transition-state theory on rev-vdW-DF2//r²SCAN+rVV10 (no better than guessing on published processes) run on clean Ru(0001) surface versus an a-HfO2 surface with 6.7 OH groups per nm², initial uptake of HfCl4 after the inhibitor bis(dimethylamino)dimethylsilane (100 Pa; a full layer wherever it stays), partial pressure of the precursor: 10 Pa (remark: this method missed its lab check on sticking probabilities; first steps on ideal surfaces, not a film's selectivity; one patch of a glass that a learned potential made; the limits are for a further step that takes 1 s or no time; this approach missed its lab check on selectivity; uptake on HfO2 may be too high; uptake on Ru(0001) may be too high) finished: lower limit of log10 of the uptake-rate ratio Ru(0001)/HfO2 at 150 °C = -5.2, lower limit of log10 of the uptake-rate ratio Ru(0001)/HfO2 at 250 °C = -7.5, lower limit of log10 of the uptake-rate ratio Ru(0001)/HfO2 at 350 °C = -9.0, upper limit of log10(R_Ru(0001)/R_HfO2) for uptake at 150 °C = -2.1, upper limit of log10(R_Ru(0001)/R_HfO2) for uptake at 250 °C = -0.6, upper limit of log10(R_Ru(0001)/R_HfO2) for uptake at 350 °C = -0.4